r²SCAN run on hexagonal Ti2Ga [P63/mmc], (11-20)-oriented surface finished: workfunction = 4.28 eV
PBEsol run on monoclinic InHf6N3 [P21/m], (100)-oriented surface finished: workfunction = 3.86 eV
r²SCAN run on tetragonal MnFe8 [I4/mmm], (101)-oriented surface finished: workfunction = 4.08 eV
r²SCAN run on orthorhombic Y2AlGe3 [Pnma], (101)-oriented surface finished: workfunction = 3.15 eV
r²SCAN run on G-phase Ti6Ni16Ge7, (100)-oriented surface, spin polarization neglected finished: workfunction = 4.85 eV
r²SCAN run on orthorhombic Zr3GeSi [Cmmm], (110)-oriented surface finished: workfunction = 3.69 eV
r²SCAN run on Ag3AuCd [P21/m], (11-3) surface finished: workfunction = 4.37 eV
r²SCAN run on tetragonal Rh2CdGa [P4/mmm], (102)-oriented surface finished: workfunction = 4.62 eV
r²SCAN run on monoclinic CoNiSi2 [P21/m], (101)-oriented surface, spin polarization neglected finished: workfunction = 5.12 eV
r²SCAN run on rhombohedral Pd4Ag [R-3m], (01-12)-oriented surface finished: workfunction = 4.89 eV
r²SCAN+rVV10 run on NiB [Cmcm], (110) surface, no spin finished: workfunction = 4.88 eV
r²SCAN run on cubic U3Ge [Pm-3m], (221)-oriented surface finished: workfunction = 3.18 eV
r²SCAN run on hexagonal Hf2S [P63/mmc], (10-10)-oriented surface finished: workfunction = 4.16 eV
r²SCAN run on NbCoRu [Imma], (121) surface finished: workfunction = 4.24 eV
r²SCAN run on tetragonal TiRh [P4/mmm], (112)-oriented surface finished: workfunction = 3.66 eV
PBEsol run on VCr [Pm-3m], (211) surface, no spin finished: workfunction = 4.12 eV
r²SCAN run on orthorhombic TiPdCu2 [Pmmn], (021)-oriented surface finished: workfunction = 4.47 eV
r²SCAN run on Ga2AsSe [P4/mmm], (110) surface finished: workfunction = 4.54 eV
r²SCAN run on monoclinic Sc7Pt2S2 [C2/m], (20-1)-oriented surface finished: workfunction = 3.65 eV
r²SCAN run on fcc Mg, (100)-oriented surface finished: workfunction = 3.68 eV; vs expt.: Mg (P63/mmc): work function 3.7 eV (in vacuum)
r²SCAN run on S-MgCuAl2, (112)-oriented surface finished: workfunction = 4.21 eV
r²SCAN run on monoclinic AlHf6N3 [P21/m], (20-1)-oriented surface finished: workfunction = 4.17 eV
PBEsol run on Zr5Ge3 [P63/mcm], (10-12) surface finished: workfunction = 3.88 eV
PBEsol run on Co2NiGe2 [Pmma], (013) surface, no spin finished: workfunction = 4.88 eV
r²SCAN run on orthorhombic Ni5Al6 [Immm], (112)-oriented surface, spin polarization neglected finished: workfunction = 4.48 eV
r²SCAN+rVV10 run on trigonal Bi2In2Te5 [P-3m1], (0001)-oriented surface finished: workfunction = 4.64 eV
r²SCAN run on monoclinic Zr4PTe5 [C2/m], (100)-oriented surface finished: workfunction = 4.73 eV
r²SCAN run on RhCu2 [P-3m1], (0001) surface finished: workfunction = 5.01 eV
r²SCAN run on tetragonal LaPt2Zn9 [I41/amd], (210)-oriented surface finished: workfunction = 3.99 eV
r²SCAN run on Gd3AlO [Pm-3m], (110) surface finished: workfunction = 2.73 eV
PBEsol run on YbAu3 [Pmmn], (011) surface finished: workfunction = 4.79 eV
r²SCAN run on orthorhombic Fe2Rh5Ge [Pbam], (010)-oriented surface finished: workfunction = 4.59 eV